FeNi2Pt2Y in No. 38 by SevenNet-0 (machine-learned potential) → enthalpy of formation -0.49 eV/atom
Co4Fe5Ni in No. 65 by PET-OMat-S (machine-learned potential) → enthalpy of formation -0.03 eV/atom